{"formula": "Y2CuTe", "sg": "Cmcm", "case": "(010) surface, 11.2 Å film", "xc": "DFT-PBEsol", "density of states within about 0.2 eV of the Fermi energy [states/eV per atom]": 0.753}
{"formula": "orthorhombic WRh3(100) surface", "sg": "Pmmn", "case": "d_slab = 6.5 Å", "xc": "HISS", "density of states within about 0.2 eV of the Fermi energy [states/eV per atom]": 0.670}
{"formula": "orthorhombic Ti3W(001) surface", "sg": "Cmcm", "case": "d_slab = 4.4 Å", "xc": "DFT-PBEsol", "density of states within about 0.2 eV of the Fermi energy [states/eV per atom]": 1.582}
{"formula": "tetragonal ZrTi2Nb2N5", "sg": "I4mm", "xc": "DFT-PBEsol", "density of states within about 0.2 eV of the Fermi energy [states/eV per atom]": 0.396, "G_Hill [GPa]": 160.5, "Hill Young's modulus E_H [GPa]": 408.4, "elastic modulus C11 [GPa]": 515.9, "elastic modulus C12 [GPa]": 271.0, "elastic modulus C13 [GPa]": 137.7}
{"formula": "Ir3Zn", "sg": "P-6m2", "case": "(11-20) surface, 4.1 Å film", "xc": "DFT (LDA)", "density of states within about 0.2 eV of the Fermi energy [states/eV per atom]": 1.466}
{"formula": "tetragonal HfPd4In3", "sg": "I4/mmm", "xc": "HISS", "density of states within about 0.2 eV of the Fermi energy [states/eV per atom]": 0.198}
{"formula": "tetragonal Fe2CoPt(100) surface", "sg": "I-4m2", "case": "d_slab = 7.2 Å", "xc": "DFT (r2SCAN)", "density of states within about 0.2 eV of the Fermi energy [states/eV per atom]": 0.610, "spin polarization near the Fermi level [%]": -59.25, "largest single-site spin moment (m_max) [μB]": 3.278}
{"formula": "BaAgGa3", "sg": "I4mm", "case": "(100) surface, 9.0 Å film", "xc": "HSEsol", "remark": "doubtful", "density of states within about 0.2 eV of the Fermi energy [states/eV per atom]": 0.523}
{"formula": "hexagonal Ti4ZnGeC2(11-20) surface", "sg": "P-6m2", "case": "d_slab = 7.6 Å", "xc": "hybrid DFT (HSE06)", "density of states within about 0.2 eV of the Fermi energy [states/eV per atom]": 0.426}
{"formula": "FeCoPdNi", "sg": "P4mm", "case": "(110) surface, 7.2 Å film", "xc": "DFT (r2SCAN)", "density of states within about 0.2 eV of the Fermi energy [states/eV per atom]": 0.726, "spin polarization near the Fermi level [%]": -63.40, "largest single-site spin moment (m_max) [μB]": 3.219}
{"formula": "tetragonal MoPt(101) surface", "sg": "P4/mmm", "case": "d_slab = 11.3 Å", "xc": "BEEF-vdW", "density of states within about 0.2 eV of the Fermi energy [states/eV per atom]": 1.137}
{"formula": "orthorhombic V4NiGa(010) surface", "sg": "Cmmm", "case": "d_slab = 12.4 Å", "xc": "HISS+SOC", "density of states within about 0.2 eV of the Fermi energy [states/eV per atom]": 0.563}